Computed values

crystal; symmetry; case; theory; remark; substitutional energy [eV]
B-ditantalum pentoxide; -; tantalum-site iridium, 1/8 substitution; SevenNet-0 (machine-learned potential); -; 8.27
Ba2InSbSe5; #4; selenium-site sulfur (next to 1 In and 2 Sb), 1/20 substitution; rev-vdW-DF2; doubtful: it includes the strain energy of another functional's geometry; -0.07